Calculated properties

Task: estimate the DFT-PBEsol result for MnRh2Ti (Fm-3m).
Answer: magnetic moment per atom 1.20 μ_B/atom